crystal, space group, functional, mean Bader basin volume (Pt) [Å³], mean Bader basin volume (Au) [Å³], mean Bader basin volume (F) [Å³]
PtAuF6, P-1, r²SCAN, 12.3, 18.7, 13.5